crystal; space group; theory; photodiode f_3dB [GHz]; efficiency-bandwidth product [GHz]; saturation current density J_sat [A/cm²]; quantum efficiency under 193 nm illumination [%]
Bi1 Na5 O5; C2/m; a photodiode's simulation (drift-diffusion, with HSE06's gap and AMSET on r2SCAN's bands); 3.16; 3.16; 217.0; 100